compound & symmetry & system & functional & remark & result \\
\hline
Ni₃Fe & Pmmn, No. 59 & (100) face, 8.1 Å thick & DFT (PBE) & - & electronic DOS in a window of about ±0.2 eV centered on the Fermi energy 1.095 states/eV per atom; near-EF spin polarization -67.00 %; highest spin magnetic moment among all atomic sites 2.940 Bohr magnetons \\
ZnCdTe2 & P-4m2 & - & MACE-MPA-0 (machine-learned potential) & - & highest zone-center phonon frequency of the computed cell 152.2 cm⁻¹; energy of mixing ΔE_mix (reference states: ZnTe and CdTe, both in space group F4̄3m) 11.33 meV atom⁻¹ \\
corundum V2O3 & R-3c & (0001) surface, 9.5 Å film & DFT (PBEsol) & - & electronic DOS in a window of about ±0.2 eV centered on the Fermi energy 0.606 states/eV per atom; near-EF spin polarization 28.86 % \\
CoNiAs₂ & P3̄m1, No. 164 & (112̄0) face, 9.0 Å thick & DFT (PBE) & - & E_surf 1.0 J/m² \\
sodium yttrium tetrafluoride (NaYF₄) & R3̄m, No. 166 & (112̄0) face, 3.8 Å thick & DFT-LDA & - & electron affinity 1.8 eV \\
ZrMo2 & I41/amd & neutral Zr-on-Mo antisite, under -0.8% of biaxial strain in the (001) plane, 24-atom cell, Zr-rich & DFT-LDA & doubtful: it includes the strain energy of another functional's geometry & E_form 0.3 eV \\
WRuO4 & Cmmm & (100) surface, 10.1 Å film & DFT (PBE) & - & work function Φ 5.5 eV \\
YLuTa₂O₈ & C2, No. 5 & Hf dopant on a Ta site (site 1 of 2), 1 in every 4 substituted & r2SCAN meta-GGA & - & total magnetization of the cell 1 Bohr magnetons; highest spin magnetic moment among all atomic sites 0.228 Bohr magnetons \\
Si₅C₃ & P4̄3m, No. 215 & neutral antisite C on the Si sublattice (next to 4 Si), 32 atoms/cell & r2SCAN meta-GGA & - & average displacement of first-nearest-neighbor atoms away from the defect site -0.250 Å; maximum host-atom displacement 0.250 Å \\
TaWMoP₃ & Amm2, No. 38 & - & DFT (PBEsol) & - & electronic DOS in a window of about ±0.4 eV centered on the Fermi energy 0.401 states/eV per atom \\
boron monoarsenide (BAs) & P6̄m2, No. 187 & isolated sheet, 4-layer stack & vdW-DF2 & doubtful & electron affinity 4.5 eV \\
MgZnSi2N4 & Pc & - & PET-OMAD-S (machine-learned potential) & - & E_f -1.1 eV atom⁻¹ \\